Calculated properties

Q: What does DFT-PBEsol give for MgZn4O5 (space group #156) (+2% [1-100] uniaxial strain)?
A: The average volume per atom is 11.9 Å3/atom.

Task: estimate the DFT-PBE result for PtNi3Al4 (space group #123) ((100)-plane biaxial strain: +2%, cell clamped out of plane).
Answer: nearest-neighbor distance averaged over all atoms 2.555 angstrom, smallest first-neighbour distance of platinum 2.651 angstrom and longest Pt bond length in the first coordination shell 3.007 angstrom

Task: estimate the PET-OMAD-S (machine-learned potential) result for fluorite magnesium fluoride (space group #225) (-3% uniaxial deformation along [110], cell otherwise fixed).
Answer: lowest optical phonon frequency at Γ (imaginary shown as negative) 253.4 1/cm

Q: What does BLYP give for a sheet of bismuth telluroiodide (ε_biax = +1% in plane) (remark: without LO-TO splitting)?
A: The top zone-centre optical mode is 137 1/cm.